crystal; space group; system; functional; result
Ca1 O4 Y1; Cm; -; r²SCAN and HSE06; "elastic tensor component C11 181 GPa; elastic tensor component C12 97.9 GPa; elastic tensor component C13 51.5 GPa; elastic tensor component C22 151 GPa; elastic tensor component C23 44.1 GPa; elastic tensor component C33 114 GPa"
rutile SnO2; P42/mnm; electrons as charge carriers; PBEsol on HSE06 bands; "conductivity effective mass m*_a (300 K) 0.25 m_0; inertial (conductivity) effective mass parallel to c at 300 K 0.21 m_0"